Computed values

## AgNiSr2P2 [P-6m2]
r²SCAN results
plasma frequency: 3.38 eV
rms Fermi velocity: 5.42 ×10⁵ m/s
resistivity times mean free path: 26.5 ×10⁻¹⁶ Ω m²
lowest plasma frequency: 0.30 eV
highest plasma frequency: 4.13 eV
resistivity times mean free path along best axis: 17.9 ×10⁻¹⁶ Ω m²